r2SCAN predicts that Ca3Au2Al4 (C2/m, #12) has a real relative permittivity (n² − k²) at 633 nm of -7.6 and an optical dielectric constant (imaginary part, 633 nm) of 18. r2SCAN predicts that La2Ni16In (R3m, #160) has a G of 65.6 GPa, a Young modulus of 172 GPa, a lateral contraction ratio ν of 0.31, a mass per unit volume of 8.85 g/cm³, a bulk modulus (K) of 152 GPa and a universal anisotropy index A^U of 0.18. r2SCAN gives Tm15S22 (C2/m, #12) (remark: 4f levels left out) a computed band gap of 0.0 eV. r2SCAN+rVV10 gives V3Se2S4 (P3m1) a V–S nearest-neighbor distance of 2.37 angstrom and a V–Se nearest-neighbor distance of 2.46 angstrom. r2SCAN+rVV10 predicts that Cs6PtCl2 (Pnnm, #58) has a density of states at the Fermi level of 0.14 per eV per atom. r2SCAN gives BiNbSe (C2/m, #12) a Se 4p orbital occupancy per atom of 4.4 and a centre of gravity of the occupied Se 4p states with respect to the Fermi energy of -4.11 eV. r2SCAN+U+rVV10 shifted to the HSE06 gap gives C7H9CoNO7 (P-1) a refractive index at 589 nm at 36° to the c axis of 1.62, a n(589 nm) at 24° from the b axis of 1.82 and a 589 nm refractive index along an indicatrix axis inclined at 38° to a of 1.87. r2SCAN gives AuCu3-type LuGa3 a Bader partial charge averaged over Lu sites of 1.43 e and a Bader partial charge averaged over Ga sites of -0.48 e.